{"formula": "LiTiO2", "sg": "Fddd", "xc": "r²SCAN+U", "computed smallest direct band-gap energy Eg,dir [eV]": 0.26}